Calculated properties

PBEsol predicts that t-phase ZrO2 (P42/nmc) with 3.12% Be (cation-site basis) and 1.56% compensating O vacancies (O-site basis) (epitaxially strained to the (111) plane of the polar phase at -2% biaxial strain, in its own lowest-energy orientation, single Zr31BeO63 SQS) (remark: not checked against measurements) has a mean optical permittivity of 5.45.
r2SCAN predicts that an O atom (bonded to 3 In and 1 Ga; 3.76 Å from the defect) at an O vacancy (charge 0; the missing O was bonded to 3 In and 1 Ga; nearest metals Ga at 1.8 Å, In at 2.0 Å, In at 2.3 Å, In at 2.6 Å and Ga at 3.6 Å) in InGaZnO4 with an amorphous structure (remark: not checked against measurements; a learned potential made the glass; it may ionize in a larger cell; with the core hole its sign may differ) has an initial-state O 1s binding-energy shift (relative to its element's mean in the defect-free film) of 0.33 eV and an initial-state O 1s binding-energy shift (relative to the same atom without the defect) of -0.04 eV.
r2SCAN+rVV10 gives a coherent epitaxial Ta film on Zr(0001) a lower principal misfit strain (positive if stretched) (against its own bcc (110)) of -1.8 %, a higher principal misfit strain (positive if stretched) (against its own bcc (110)) of 20.2 % and a biaxial misfit strain (positive if stretched) (against fcc (111) at the same volume per atom) of 10.2 %.
r2SCAN gives Sn at the coincidence interface of Cu(111) with O-terminated α-quartz SiO2(0001) (most stable site, one solute atom per 0.66 nm², matched at 4:1 surface cells, rotated by 0°, SiO2 strained by 2.8% and 2.8%) (remark: an idealized interface, with no sites tried inside the SiO2) a shortest Sn-O distance from the solute of 2.19 Å, a shortest Sn-Cu distance from the solute of 2.57 Å, a Bader charge of the Sn solute of 0.75 e and a Voronoi volume of the Sn solute of 14.0 Å³.
transition-state theory on PBE0-D3(BJ) gives the gas-phase reaction SiH3(NsBu2) + HF → SiH3F + HNsBu2 (remark: not checked against measurements; the barrier from the reactants' complex may be much higher) a log10 of the rate per molecule in s⁻¹ under 100 Pa of the co-reactant (200 °C) of 1.0, a log10 of the rate per molecule in s⁻¹ under 100 Pa of the co-reactant (300 °C) of 1.1 and a log10 of the rate per molecule in s⁻¹ under 100 Pa of the co-reactant (400 °C) of 1.2.
harmonic transition-state theory on r2SCAN+rVV10//rev-vdW-DF2 gives the reaction Co(tmeda)Cl* → Co(tmeda)* + Cl* on Si-terminated CoSi2(111) (tmeda: tetramethylethylenediamine) (remark: the same calculation in rev-vdW-DF2 missed its lab check on barriers; no saddle was found on the path) a log10 of the forward rate constant in s⁻¹ (200 °C) of 12.1, a log10 of the forward rate constant in s⁻¹ (300 °C) of 12.4, a log10 of the forward rate constant in s⁻¹ (400 °C) of 12.6 and a log10 of the backward rate constant in s⁻¹ (300 °C, per site at unit coverages) of 8.7.
r2SCAN predicts that Ge-doped monoclinic ZrO2 (P21/c) with 3.12% of cation sites substituted (fully relaxed, single Zr31GeO64 SQS) (remark: not checked against measurements) has a shortest edge of the pseudocubic cell of 5.148 Å, a middle edge of the pseudocubic cell of 5.194 Å and a longest edge of the pseudocubic cell of 5.351 Å.
a mean-field microkinetic model on r2SCAN+rVV10//rev-vdW-DF2 (worse than guessing on published processes) predicts that thermal ALD of Ru on Ru(0001) from Ru(cymene)(tmm), then (CH3)3CNH2 (doses: 10 Pa for 2 s then 100 Pa for 10 s, with 5 s purges, cymene: p-cymene, tmm: trimethylenemethane) (remark: this model missed its lab check; the model has no sink for the precursor's carbon, so any that stays limits growth; no growth of Ru, with solid C favoured; that may be false, as this functional puts deposition too far uphill) has a net Ru growth per cycle (100 °C) of 0.00 atoms/nm², a net Ru growth per cycle (200 °C) of 0.00 atoms/nm², a net Ru growth per cycle (300 °C) of 0.00 atoms/nm² and a net Ru growth per cycle (400 °C) of 0.00 atoms/nm².